Calculated properties

Q: What does rev-vdW-DF2 give for the band of the Si-O stretch of OH bonded to Si (mixed with the motion of the slab's own bonds; one mode per cell) at the reacting site after the step O-H* + (O)2HfCl2* → (O)3HfCl* + HCl (earlier: HfCl4 binds at O-H and loses Cl as HCl, then the grafted group loses Cl as HCl to another O-H) on amorphous SiO₂ surface carrying 4.1 × 10¹⁴ OH/cm² (1.5 nm² per periodic cell) (remark: one small patch, and a learned potential made the glass; the product may have lower forms)?
A: The mean length of the stretching bonds is 1.636 Å.

Task: estimate the r²SCAN+rVV10 result for the band of the Si-H stretch of SiH bonded to Ge and two Si (one mode per cell) at the reacting site after the step Si2H6(g) → Si2H5* + H* (at the two atoms of one dimer (bare Si and bare Ge)) on Si(001)-2×1 with all other surface sites capped by H (2.4 nm² per periodic cell) (remark: the product may have lower forms).
Answer: mean length of the stretching bonds 1.493 Å and Cartesian force constant between the bond's two atoms (along the bond) 16.1 eV/Å²